Formula; Space group; System; Theory; Remark; Result
Nb2Al3C4; P63/mmc; -; r²SCAN; -; atomic volume 11.2 Å³ per atom
F1 Hf1 N1; F-43m, cubic; -2.4% axial strain in the [111] direction; PBE; -; atomic volume 11.6 Å³ per atom
SnCSi; Cm; -; PBE; -; E_form 0.54 eV per atom
Br6 Cr1 Ga1; -; freestanding sheet; PBEsol; -; ionization potential (IP) 6.42 eV
Mo1 Si4 W1; P2, monoclinic; +2% (001) biaxial strain; PBE; -; calculated E_gap 0.00 eV
Cs1 Na1 O4 Se1; P-3m1, trigonal; -; MACE-MPA-0+D3(BJ) (machine-learned potential); without LO-TO splitting; top zone-centre optical mode 878 cm^-1
MgBi; P-6m2; +2% biaxial strain in the (0001) plane; r²SCAN; doubtful: it relaxed to a cell whose proportions differ from the given one's by over 8%; atomic volume 27.8 Å³ per atom
Hf3SSe5; R3; -0.5% biaxial strain in the (0001) plane; optB88-vdW; -; atomic volume 25.0 Å³ per atom
B1 N2 Sb1; P-3m1, trigonal; -; LDA; doubtful; effective mass of electrons 0.74 m0
HfSi5N8; R-3m; -; PBE; -; "harmonic mean of the directional hole effective masses 0.616 m0; isotropic shear modulus μ (Hill approximation) 184.6 GPa; modulus of elasticity (Hill average) 444.1 GPa; single-crystal elastic constant C11 536.9 GPa; single-crystal elastic constant C12 134.5 GPa"
barium ferroniobate (Ba2FeNbO6); Amm2, orthorhombic; -1.6% (001) biaxial strain; PBE; -; "electronic DOS in a window of about ±0.2 eV centered on the Fermi energy 0.256 states/eV per atom; DOS spin polarization near E_F -45.48 %; maximum site-projected spin moment 3.457 Bohr magnetons; strain energy 5.304 meV/atom; average in-plane stress (σ_xx + σ_yy)/2 (tensile > 0) -3.781 GPa"
Cr3 Si4 V1; R3, rhombohedral; -; PBEsol; -; calculated E_gap 0.00 eV